Calculated properties

According to r2SCAN, Ba2Pt6SiB (R-3m) has a shear modulus of 20.9 GPa, an elastic modulus (E) of 59.5 GPa, a Poisson's ratio of 0.42, a D_calc of 12.9 g/cm³, a bulk modulus of 118 GPa and a universal anisotropy of 2.3.

At the r2SCAN level, Ca2AuGa2 (C2/m) shows a B_0 of 56 GPa.